BLYP run on TiAu3 [Pm-3m, #221] (remark: doubtful) finished: bulk modulus B0 = 106 GPa
PET-OMat-S (machine-learned potential) run on Ru2CoAl2 [I4/mmm, #139] finished: bulk modulus B0 = 173 GPa
r²SCAN+D3(BJ) run on C7H7IN2O [P-1, #2] finished: bulk modulus B0 = 11 GPa
PET-OMat-S (machine-learned potential) run on SrCaFeGeO6 [P42/mmc] finished: bulk modulus B0 = 130 GPa
SevenNet-l3i5 (machine-learned potential) run on SrPd2In [R-3m] finished: bulk modulus B0 = 49 GPa
DFT (PBEsol) run on Ni8N [Fm-3m, #225] finished: bulk modulus B0 = 227 GPa
SevenNet-l3i5 (machine-learned potential) run on HfCr2TiN2 [Pm, #6] finished: bulk modulus B0 = 177 GPa
DFT (r2SCAN) run on WC [P63/mmc, #194] finished: bulk modulus B0 = 393 GPa; vs expt.: WC (α-WC, P-6m2): bulk modulus 443 GPa
MACE-MPA-0 (machine-learned potential) run on Fe2AgAl3 [P4/mmm, #123] finished: bulk modulus B0 = 133 GPa
PET-OMat-S (machine-learned potential) run on PdNi2CuIn2 [Cmmm] finished: bulk modulus B0 = 104 GPa
MACE-MPA-0 (machine-learned potential) run on Ba2Ni2Al [Immm] finished: bulk modulus B0 = 26 GPa
DFT (PBEsol) run on pyrite-type GeO2 finished: bulk modulus B0 = 258 GPa; vs expt.: GeO2 (amorphous): bulk modulus 23.9 GPa